Simulation summary

tetragonal phase of ZrO2 (space group P42/nmc) with N and H substituted on 1.56% and 1.56% of the anion sites, respectively, Zr32O62NH supercell, zero stress; r²SCAN+rVV10; Zr effective coordination number: 6.7; mean Zr bond length: 2.156 Å; O effective coordination number: 3.4; mean O bond length: 2.157 Å; H effective coordination number: 2.7; mean H bond length: 2.135 Å
perovskite SrZrO3 supercell of 8 formula units with 1 Zr replaced by Sc and another 1 by Ta, lowest-energy arrangement identified, zero stress, space group P-1; r²SCAN+rVV10 (remark: not checked against measurements); effective coordination number (ECoN) of Zr: 6; largest deviation of Zr from its ideal lattice site: 0.00 Å; mean tantalum–ligand distance: 1.996 Å; d_min of Ta bonds: 1.975 Å; effective coordination number (ECoN) of Ta: 6; largest deviation of Ta from its ideal lattice site: 0.00 Å
ZrO2 in the antipolar orthorhombic phase, space group Pbca (No. 61), polar-phase (101) in-plane lattice, ε∥ = -1%, this phase in its lowest-energy epitaxial orientation; r²SCAN+rVV10; Zr effective coordination number: 6.8; mean Zr bond length: 2.145 Å; O effective coordination number: 3.4; mean O bond length: 2.143 Å
rock salt-type Al0.75Sc0.25N:Zn,Zr (2.08% Zn, 2.08% Zr, relative to all cations), zero pressure, one Al34Sc12ZrZnN48 SQS; r²SCAN+rVV10; Zr effective coordination number: 5.9; mean Zr bond length: 2.142 Å; N effective coordination number: 5.8; mean N bond length: 2.085 Å
perovskite BaZrO3 with 2 substitutional Ta_Zr and 1 V_Ba in 8 formula units, lowest-energy arrangement identified, zero stress, space group R-3m; r²SCAN+rVV10 (remark: not checked against measurements); effective coordination number (ECoN) of Zr: 5.9; largest deviation of Zr from its ideal lattice site: 0.06 Å; mean tantalum–ligand distance: 2.001 Å; d_min of Ta bonds: 1.992 Å; effective coordination number (ECoN) of Ta: 6; largest deviation of Ta from its ideal lattice site: 0.01 Å